{"compound": "HfNbTa2Mo4", "space_group": "P4/mmm, tetragonal", "method": "PBEsol", "remark": "without LO-TO splitting", "highest zone-center phonon [cm⁻¹]": 240}
{"compound": "Si3Ge5", "space_group": "Pmm2, orthorhombic", "method": "PET-OMat-S (machine-learned potential)", "remark": "without LO-TO splitting", "highest zone-center phonon [cm⁻¹]": 449}